{"compound": "Ta(110) (clean surface)", "system": "surface Ta atom (bonded to 10 Ta, and to Al of the adsorbate; level with the adsorbate-free surface's top heavy atom; one of 2 alike) beside the adsorbed product of the step AlMe2* → AlMe* + Me* (earlier: AlMe3 monomer dissociates at its bond to Me), surface coverage 0.81 nm⁻²", "method": "r²SCAN+rVV10", "remark": "the product may have lower forms", "minimum Ta–Ta bond length [Å]": 2.75, "upper end of the Ta–Ta bond-length range [Å]": 3.41, "interatomic distance of the Ta-Al bond (substrate to adsorbate) [Å]": 2.68}